Computed values

Fe5Al8 (I-43m), Co substituting for Al (11-fold site), 1 in 16 by r²SCAN → ΔE_sub -0.12 eV